DFT results

At the transition-state theory on r²SCAN+rVV10 (no better than guessing on published processes) level, the initial uptake of tetraisopropoxohafnium after the inhibitor bis(dimethylamino)dimethylsilane (100 Pa; a layer with a one-molecule gap in each cell wherever it stays) on bare W(110) as against amorphous SiO2 with 4.1 × 10¹⁴ OH/cm² (precursor at 10 Pa) (remark: this method missed its lab check on sticking probabilities; first steps on ideal surfaces, not a film's selectivity; one patch of a glass that a learned potential made; the slab has a lower form; this approach missed its lab check on selectivity; uptake on SiO2 may be too high; uptake on W(110) may be too high) shows a log10 of the uptake rate on W(110) over that on SiO2 (150 °C) of 0.0, a log10 of the uptake rate on W(110) over that on SiO2 (250 °C) of 0.1 and a log10 of the uptake rate on W(110) over that on SiO2 (350 °C) of 0.8.